DFT results

Within LDA on rescaled PBEsol geometries, the step along [01-1] (that of faces tilted towards (111)) on the (211) surface of W in Im-3m (unreconstructed, one layer high, from the vicinal (533) surface with terraces 14.6 Å wide) (remark: rough, as it depends on the slab's thickness; such dipoles came out smaller than the few measured ones) is found to have a step dipole moment per repeat unit (positive when it reduces the work function) of 0.160 D.
The step running along [1-210] that results from misorientation towards (10-10) on the (10-11) surface of Co (cobalt) in P6$_3$/mmc (unreconstructed, terrace ending in a close pair of planes, one layer high, from the vicinal (30-32) surface with terraces 12.5 Å wide, lowest-energy edge termination in PBEsol, whose least coordinated atom is Co with 8 neighbours) was studied in RPBE on rescaled PBEsol geometries (remark: such dipoles came out smaller than the few measured ones), where its step dipole moment per repeat unit (positive when it reduces the work function) equals 0.024 D.
Within r2SCAN+rVV10 on rescaled PBEsol geometries, the loosely packed step along the [11-2] direction on the (111) facet of CoSi$_2$ (cobalt disilicide) (fluorite structure, unreconstructed, terrace ending in a whole Si-Co-Si layer, one layer high, from the vicinal (597) surface with terraces 13.2 Å wide, lowest-energy edge termination in PBEsol at midway chemical potentials, whose least coordinated atom is Si with 5 neighbours, with 1 more Si atom per period than the crystal and its terraces would have) (remark: rough, as it depends on the slab's thickness; such dipoles came out smaller than the few measured ones) is found to have a step dipole moment per repeat unit (positive when it reduces the work function) of 0.328 D.
Within GGA-PBEsol, an open step edge running parallel to [11-2] on N-terminated (111) terraces of TiN (titanium nitride) in Fm-3m (unreconstructed, one layer high, from the vicinal (7 11 9) surface with terraces 13.4 Å wide, second lowest-energy edge termination in PBEsol at midway chemical potentials, whose least coordinated atom is N with 2 neighbours, stoichiometric) (remark: such dipoles came out smaller than the few measured ones) is found to have a step dipole moment per repeat unit (positive when it reduces the work function) of 0.771 D.
Within r2SCAN+rVV10 on rescaled PBEsol geometries, the ledge along [001] on the (110)-oriented surface of Ir (iridium) in Fm-3m (unreconstructed, one layer high, from the vicinal (320) surface with terraces 6.8 Å wide) (remark: rough, as it depends on the slab's thickness; such dipoles came out smaller than the few measured ones) is found to have a step dipole moment per repeat unit (positive when it reduces the work function) of 0.001 D.
Within GGA-PBEsol, the loosely packed step along the [11-2] direction on the (111) facet of Pt (platinum) in Fm-3m (unreconstructed, one layer high, from the vicinal (354) surface with terraces 11.1 Å wide) (remark: such dipoles came out smaller than the few measured ones) is found to have a step dipole moment per repeat unit (positive when it reduces the work function) of 0.235 D.